Al3B5N5P3 (space group P1), neutral phosphorus-site vacancy (next to 4 B), 32-atom supercell by r²SCAN+D3(BJ) → net μ_spin per cell 1 Bohr magnetons, largest local spin magnetic moment μ_spin 0.135 Bohr magnetons
Ti2Si (titanium silicide) (space group P-62m), (10-10)-oriented surface, 11.8-Å-thick slab by r2SCAN → average nearest-neighbor distance 2.562 Å, film thickness t from the outermost nuclear positions 10.25 Å, minimum atomic pair distance r_min 2.498 Å
Pu3Si2 (space group P4/mbm), Ga substituting for Si, 1 in 12 by PBEsol → N(E) within ~0.4 eV of E_F 3.031 states/eV per atom, DOS spin polarization near E_F 75.12 %, net μ_spin per cell 99.1 Bohr magnetons, largest local spin magnetic moment μ_spin 4.931 Bohr magnetons
copper(I) tetraiodomercurate(II) (space group P-42m), indium dopant on a mercury site, 1 of 4 replaced by r2SCAN → net μ_spin per cell 0.926 Bohr magnetons, largest local spin magnetic moment μ_spin 0.226 Bohr magnetons
GdSiO (space group C2/m), neutral oxygen self-interstitial, 24-atom cell, chemical potentials of the pure elements by PBEsol → energy of formation -4.0 eV
Zr4TaN4 (space group I4/m), neutral Zr vacancy, 36-atom cell by r2SCAN → N(E) within ~0.4 eV of E_F 0.359 states/eV per atom
Zr4AgZn (space group P4/mmm), neutral Zr vacancy (13-fold site), 24-atom cell, from the pure elements by r²SCAN+D3(BJ)-ATM+SOC (remark: doubtful: it includes the strain energy of another functional's geometry) → energy of formation 2.7 eV
LiBiF4 (lithium bismuth fluoride) (space group I4_1/a) by PBEsol → theoretical largest energy gap near the Fermi level 4.809 eV, theoretical HOMO-LUMO energy gap ΔE_HL 4.809 eV
Pb2As3O6Br (space group P21/m), Te substituting for Br, 1 in 4 by LDA → net μ_spin per cell 0.999 Bohr magnetons, largest local spin magnetic moment μ_spin 0.365 Bohr magnetons
Sr-Pd-Bi compound SrPd4Bi2 (space group I4/mcm), neutral hydrogen interstitial defect, 28-atom cell, chemical potentials of the pure elements by HSE06 (remark: doubtful: it includes the strain energy of another functional's geometry) → energy of formation 0.4 eV
Ca-Rh-Bi compound CaRhBi2 (space group P4/nmm), lead dopant on a bismuth site (8-fold site), 1 of 16 replaced by r2SCAN → unit-cell edge length a 4.557 Å, unit-cell edge length c 9.912 Å, average distance from the dopant site to its 8 nearest neighbors 3.348 Å, relative change in mean atomic volume -0.406 %
FeCo3Pt4Ni6 (space group Pm) by HSE06 (remark: doubtful: it includes the strain energy of another functional's geometry) → formation energy -0.2 eV/atom
WTi3O8 (tungsten titanium oxide) (space group Immm), (010)-oriented surface, 9.8-Å-thick slab by HSE06 (remark: doubtful: it includes the strain energy of another functional's geometry) → surface energy γ 0.8 J/m2
nickel metasilicate (space group C2/c), (001)-oriented surface, 7.3-Å-thick slab by optB88-vdW (remark: doubtful: it includes the strain energy of another functional's geometry) → surface energy γ 1.4 J/m2
calcium digermanide (space group P-3m1), yttrium dopant on a calcium site (7-fold site), 1 of 12 replaced by r2SCAN → N(E) within ~0.4 eV of E_F 0.263 states/eV per atom
Rb2GeClBr3 (space group Immm), neutral Cl vacancy, 35-atom cell, from the pure elements by SOGGA (remark: doubtful: it includes the strain energy of another functional's geometry) → energy of formation 3.1 eV
W-Mo-Rh-Co compound WMoRhCo5 (space group Amm2) by PBEsol → magnetization M 0.2 μB per atom
ordered ZnS0.125Se0.875 (space group R3m), neutral selenium-site vacancy (site 5 of 7), 48-atom cell, chemical potentials of the pure elements by r²SCAN+D3(BJ)-ATM → energy of formation 3.9 eV
WPtAu (space group P4/nmm), (101) surface, 8.1 Å film by HSE06 → N(E) within ~0.2 eV of E_F 0.491 states/eV per atom
CSi7 (space group P-4m2), P substituting for Si (site 2 of 4), 1 in 28 by GFN1-xTB (tight binding) → N(E) within ~0.4 eV of E_F 0.126 states/eV per atom
PbIn2O4 (lead indium oxide) (space group C2/m) by r2SCAN → N(E) within ~0.4 eV of E_F 0.144 states/eV per atom
ordered AgGe0.5Si0.5S2 (space group Pmn2_1) by LDA → m_e* 0.63 m₀
Ta-Pd compound Ta2Pd (space group Fmmm) by PBEsol → N(E) within ~0.4 eV of E_F 0.761 states/eV per atom
MnCoAlB2 (space group Amm2), (010) surface, 10.1 Å film by SevenNet-l3i5 (machine-learned potential) → surface energy γ 2.6 J/m2
Ba-Ga compound Ba9Ga4 (space group I4/m) by HISS → theoretical VBM–CBM gap 0.0 eV
ordered In0.875Ga0.125Sb (space group P-4m2) by r2SCAN → theoretical HOMO-LUMO energy gap ΔE_HL 0.000 eV
stannite copper zinc germanium sulfide, scandium dopant on a copper site, 1 of 8 replaced by r2SCAN → unit-cell edge length a 5.347 Å, unit-cell edge length c 10.81 Å, average distance from the dopant site to its 4 nearest neighbors 2.454 Å, relative change in mean atomic volume 4.367 %
Sr-Au-Ga compound Sr3Au2Ga4 (space group C2/m), (001)-oriented surface, 16.9-Å-thick slab by PBEsol → theoretical VBM–CBM gap 0.0 eV
Fe-Ir-Al compound Fe4IrAl5, slab model of the (110) surface, ~8 Å thick, outermost Al replaced by Zn by r2SCAN → theoretical VBM–CBM gap 0.0 eV
MgCuHfO4 (space group Imma) by PBEsol → formation energy -2.4 eV/atom
Sr-Rh-Bi compound SrRhBi (space group P2_1/m), (010)-oriented surface, 9.0-Å-thick slab by r²SCAN+SOC → theoretical VBM–CBM gap 0.0 eV
Ca8RhAg2 (space group C2/m), (100) surface, 8.7 Å film by r2SCAN → average nearest-neighbor distance 2.947 Å, film thickness t from the outermost nuclear positions 8.190 Å, minimum atomic pair distance r_min 2.872 Å